Calculated properties

We ran r²SCAN on a cerium atom occupying a silicon lattice site in α-trisilicon tetranitride (6c Wyckoff site, 4 N neighbors, mean distance 1.74 Å) and found that its r_min(Ce–N), charge state q = +1 is 2.06 Å, its Ce off-site displacement, q = +1 is 0.39 Å, its r_min(Ce–N), charge state q = 0 is 2.10 Å, its Ce off-site displacement, q = 0 is 0.28 Å, its r_min(Ce–N), charge state q = -1 is 2.28 Å and its Ce off-site displacement, q = -1 is 2.16 Å.